DFT (LDA) run on BiPSe3 (R3m), at 3 GPa (remark: without LO-TO splitting) finished: maximum zone-center phonon frequency (no LO-TO splitting) = 302 1/cm
DFT-r2SCAN run on Ca5As7P (Cm) finished: hole effective mass (harmonic mean over directions) = 0.342 m0, highest Γ-point phonon frequency of the simulation cell = 382.2 1/cm, ΔH_mix relative to Ca₅P₈ (C2/m) and Ca₅As₈ (C2/m) = -10.79 meV/atom